First-principles data

- Br substituting for one Ru atom at a depth of 0.3 Å in Ru(10-11), Br relaxes off the site: rev-vdW-DF2 (remark: this method missed its lab check on pure metals) substitution energy ΔE_sub (Br source: HBr gas minus 0.5 H2, Ru sink: solid Ru) -0.78 eV, segregation energy relative to the equivalent site 4.4 Å below the surface (negative if this site is favored) -4.91 eV
- a-InGaZnO4 (cooling rate 270 K/ps), O atom (bonded to 1 In and 2 Ga; 3.70 Å from the defect) at an O vacancy (charge +2; the missing O was bonded to 3 In; nearest metals In at 2.3 Å, In at 2.5 Å, In at 2.7 Å, In at 3.2 Å and Ga at 3.5 Å): r2SCAN (remark: not checked against measurements; a learned potential made the glass; without the cell's charged background, about 0.2 eV higher per unit of positive charge; with the core hole its sign may differ) O 1s BE shift (initial state only) vs. mean O BE of the defect-free film 0.37 eV, O 1s binding energy shift in the initial-state approximation, relative to the same atom without the defect -0.31 eV
- Nb(110) with a terrace Cl coverage of 4.9 nm⁻², etch step *NbCl2 + *Cl → NbCl3(g) (the Nb is an adatom, and takes Cl from the terrace), 1.23 nm² cell: r2SCAN+rVV10 (remark: the open-shell product is less sure) zero-point contribution to ΔE_rxn to the separated products -0.05 eV
- AlNi (Pm-3m), interstitial hydrogen (H_i) diffusion, at the highest saddle for diffusion in three dimensions, H next to 1 Ni and 2 Al: r2SCAN lower vibrational energy ħω of H perpendicular to the migration path (host atoms fixed) 192 meV, energy ħω of the higher of the two H modes transverse to the diffusion path (frozen lattice) 205 meV
- interstitial O near the interface of amorphous HfO2 on amorphous In3GaZn2O8, 2.8 Å into the amorphous HfO2 from interface 1, bonded to 3 Hf + 1 O at charge +2, bonded to 3 Hf at charge -2: TASK (remark: one site in one model; the defect moves or rebonds away from this site; a charge may be bound only by the small cell; the same calculation in HSE06 missed its lab check) effective U for charge state +1 0.16 eV, effective U for charge state 0 1.67 eV
- gas-phase reaction Hf(CH3O)3Cp + Si(OH)(NH2)3 → Hf(OSi(NH2)3)(CH3O)3 + CpH, second reactant: a molecular model of a silanol on nitride; surface modeled: silicon nitride: r2SCAN-D4//ωB97X-D3(BJ) (remark: not checked against measurements; another of the model's groups binds in the highest saddle, which may lie too low) enthalpic barrier at 298 K from infinitely separated reactants along the singlet reaction path -7.3 kJ/mol
- a-Al2O3 slab with 7.2 surface OH per nm², MoO2Cl2 adsorbed on a full inhibitor layer of CF3C2H4SH (bound by CF3C2H4SH + OH* → C3H4SF3* + H2O; 2.7 per nm²), less one molecule per cell,, 1.11 nm² cell, gas at 10 Pa: transition-state theory on HSE06-D3(BJ)//r2SCAN+rVV10 (remark: not checked against measurements; one patch of a glass that a learned potential made; the slab has a lower form; with estimated vibrations) log10(θ) at adsorption-desorption equilibrium for the intact molecule, 400 °C, reactions ignored -2.6
- α-quartz SiO2 (P3221), B on Si's site next to Mg on Si's site, charge -1, C1 symmetry, local vibrational mode: the 3rd highest of 4, in a phonon gap: HSE06 at r2SCAN's lattice (remark: its lab check passed, but had no case like this) harmonic wavenumber 936 cm-1
- layered hexagonal (held flat) AlN with Zn on 8.33% of the cation sites and Si on 8.33% of the cation sites, clamped to the wurtzite phase's (0001) plane at 0% biaxial strain, one quasi-random Al40Zn4Si4N48 cell: HSE06 on r2SCAN+rVV10 geometries (remark: this method missed its lab check) calculated band-gap energy (counting any defect levels) 4.48 eV
- unsupported (011) nanosheet comprising 8 cationic layers of orthorhombic Pca21-Hf0.5Zr0.5O2, polar axis c, Hf and Zr in alternate planes, with 2 H2O taken up on each face and 1 × (H⁺ taken off on the positive face and H⁺ added on the negative face) per 37 Å² cell: r2SCAN+rVV10 (remark: not checked against measurements; sensitive to the arrangement of H; the k-mesh can miss a band edge) ionization energy at the positive polar face 7.16 eV, E_vac − E_VBM at the negative polar surface 5.80 eV, electron affinity E_vac − EC on the side with positive bound polarization charge 2.86 eV, Eea (negatively polarised face) 1.50 eV, calculated band-gap energy (counting any surface states) 4.30 eV
- amorphous Si3N4 with 4.3 NH2 and 4.3 NH per nm², reaction N-[C3H7Cl2Si]* + HfCl4 → N-HfCl3* + [C3H7Cl2Si]Cl at a full inhibitor layer of trichloro(propyl)silane (bound by Si(nPr)Cl3 + H* → SiC3H7Cl2* + HCl; 2.6 per nm²), less one molecule per cell,, 1.16 nm² cell, gas at 10 Pa: transition-state theory on r2SCAN+rVV10 (remark: not checked against measurements; an unconfirmed saddle; its edge-sharing tetrahedra may be unusually reactive; one patch of a glass that a learned potential made; the slab has a lower form; with estimated vibrations) Arrhenius activation energy referenced to the adsorbed state at 250 °C 1.54 eV, log10 of the frequency factor for reaction of the adsorbed molecule in s⁻¹ at 250 °C 13.1, log10 of the rate constant from the adsorbed state in s⁻¹ at 250 °C -1.8, log10 of the reverse rate constant in s⁻¹ at 250 °C 1.0, log10 of the reactive uptake coefficient at 250 °C -15.4
- the gas-phase dissociation SiMeI2⁺ → SiI2⁺ + CH3: ωB97M-V//ωB97X-D3(BJ) (remark: not checked against measurements) dissociation energy D_0 3.90 eV
- gaseous HfCp(OH), name: (cyclopentadienyl)(hydroxo)hafnium: r2SCAN-D4//ωB97X-D3(BJ) (remark: not checked against measurements) ionisation energy (vertical) 6.42 eV, first adiabatic ionization energy 5.94 eV, vertical electron affinity 0.30 eV, electron affinity (adiabatic) 0.31 eV, negative-ion vertical detachment energy 0.29 eV
- SiH2(SiH3)–Br + HF reaction in water (Si–Br cleavage, cluster model of Si following a halogen etch), 3 further explicit waters, etchant at 1 mol/L, associative path: r2SCAN-D4/SMD//B3LYP-D4 (remark: this method missed its lab check; in ωB97M-V/SMD it lies below a neighboring minimum, so is no barrier from that side) ΔG‡(TS1) relative to separated reactants (Si–F formation + 2 H transfers, 25 °C) 23.1 kJ/mol
- In-Ga-Zn oxide (amorphous, 1:1:2 metal atomic ratio), Zn atom (neighbours O at 1.92, 1.93 and 1.97 Å; nearest metal Zn at 2.61 Å; 1.98 Å from the defect) at an O vacancy (charge +1; the missing O was bonded to 1 In, 1 Ga and 2 Zn; nearest metals Zn at 1.7 Å, Zn at 2.0 Å, In at 2.3 Å, Ga at 2.9 Å and Ga at 3.7 Å): r2SCAN (remark: not checked against measurements; a learned potential made the glass; the isotropic part lacks core polarization; this form is never the stable one in HSE06) a_iso(⁶⁷Zn) 130 MHz, smallest-magnitude principal value of the ⁶⁷Zn hyperfine tensor 120 MHz, intermediate-magnitude principal value of the ⁶⁷Zn hyperfine tensor 123 MHz, principal value of A(⁶⁷Zn) with the largest magnitude 148 MHz
- gaseous CH2ClBr, name: bromochloromethane: binary-encounter-Bethe (BEB) theory on Hartree-Fock orbitals with an ωB97M-V threshold (remark: not checked against measurements) total electron ionization (EI) cross-section maximum 9.74 Å², electron energy at which the ionization cross section peaks 68 eV
- wurtzite AlN with 33.3% Y on the cation sublattice, (0001) film at +2% biaxial strain, one quasi-random Al32Y16N48 cell: PBEsol (remark: not checked against measurements) piezoelectrically stiffened longitudinal sound velocity along the c axis 7.66 km/s
- In-Ga-Zn oxide (amorphous, 1:3:6 metal atomic ratio), O atom (of a hydroxyl; neighbours Ga at 1.93 Å (which has 5 O), Zn at 1.93 Å (4 O); H at 0.966 Å; 0.97 Å from the defect) at interstitial H (charge -1; as a hydroxyl; nearest metals Zn at 2.4 Å, Ga at 2.4 Å, Zn at 2.6 Å, Ga at 2.9 Å and Zn at 3.2 Å): HSE06 on r2SCAN geometries (remark: such values missed their lab check; a learned potential made the glass; it may ionize in a larger cell; metals trap two of the electrons, and in HSE06 such forms are almost never as stable as charge +1; the sign means little, as η is near 1) ¹⁷O NMR quadrupolar coupling parameter C_Q 7.58 MHz, electric field gradient asymmetry parameter 0.81
- Cl/Si(111), reaction P(SiH3)3(g) + Cl* → P(SiH3)2* + SiH3Cl(g) (exchange with a surface group; the two bonds swap partners) at a surface Si atom, 1.15 nm² cell: r2SCAN+rVV10 (remark: not checked against measurements) barrier height ΔE‡ referenced to the adsorbed reactant state 3.02 eV, transition-state energy relative to the separated reactants 2.69 eV, ΔE‡_rev (adsorbed products → TS) 2.36 eV, overall barrier for reaction and desorption, taken as the largest uphill energy difference from any earlier to any later state 3.02 eV
- baddeleyite-type HfO2, Nb_Hf, charge +1, no free-carrier scattering, averaged over directions: HSE06 (partly with r2SCAN force constants) + T-matrix and Boltzmann transport (remark: the same calculation in r2SCAN missed its lab check on dopants that give free carriers; the defect's scattering is probably a little low; the host's anharmonic force constants fit less well than usual) defect concentration for a 10% reduction in lattice thermal conductivity at 300 K 2.4e+20 per cm³
- GaN (P63mc), wurtzite structure, under a constant hydrostatic tension of 2 GPa, in tension along [0001], other stresses relaxed, stress and strain counted from the hydrostatic state: PBEsol (remark: not checked against measurements) ideal tensile strength (ITS, first local maximum in true stress) 31.1 GPa, nominal tensile strain at the stress maximum 13.4 %
- bare Si(100), with buckled dimers (p(2×2)) versus amorphous Si2N2O with 1.7 NH2, 3.4 OH and 3.4 NH per nm², initial uptake of SiH3Cl with no inhibitor, precursor at 10 Pa: transition-state theory on HSE06-D3(BJ)//r2SCAN+rVV10 (no better than guessing on published processes) (remark: r2SCAN+rVV10 missed its lab check on sticking probabilities; first steps on ideal surfaces, not a film's selectivity; one patch of a glass that a learned potential made; the slab has a lower form; this approach missed its lab check on selectivity) base-10 logarithm of the relative uptake rate on bare silicon versus Si2N2O at 400 °C 4.7, base-10 logarithm of the relative uptake rate on bare silicon versus Si2N2O at 500 °C 4.1, base-10 logarithm of the relative uptake rate on bare silicon versus Si2N2O at 600 °C 3.2
- cubic AsB, (H_i–H_i) defect complex, charge 0, atom: As with 4 B at 2.03 to 2.07 Å, 2.4 Å from the defect: r2SCAN ΔSCF (remark: such values missed their lab check) ΔEB(As 3d) relative to the perfect crystal -0.17 eV, initial-state component of the arsenic 3d XPS chemical shift, referenced to the defect-free host -0.15 eV, final-state relaxation contribution to the As 3d BE shift from the perfect-lattice value -0.02 eV
- In-Ga-Zn oxide (amorphous, 2:2:1 metal atomic ratio), O atom (neighbours Ga at 1.83 Å (which has 4 O), In at 2.03 Å (5 O), In at 2.26 Å (5 O); 2.41 Å from the defect) at interstitial H (charge -1; as H on metal; nearest metals Ga at 1.8 Å, In at 1.9 Å, Ga at 2.8 Å, In at 3.1 Å and In at 3.3 Å): LAK on r2SCAN geometries (remark: such values missed their lab check; a learned potential made the glass; usually not the lowest form at this charge) ¹⁷O NMR quadrupolar coupling parameter C_Q 4.12 MHz, electric field gradient asymmetry parameter 0.64